First-principles data

hexagonal Hf in P63/mmc, Be hopping between interstitial positions by r2SCAN (remark: not checked against measurements) -> solution energy at the highest saddle point, relative to bulk Be 2.65 eV
hexagonal HfB2 in P6/mmm, Ag hopping between interstitial positions by PBEsol on r2SCAN geometries (remark: not checked against measurements; may not be converged with the cell's size; a lower path may be missing) -> solution energy at the highest saddle point, relative to bulk Ag 14.45 eV
hexagonal TaN in P-62m, In hopping between interstitial positions by optB86b-vdW on r2SCAN geometries (remark: not checked against measurements; may not be converged with the cell's size) -> solution energy at the highest saddle point, relative to bulk In 14.15 eV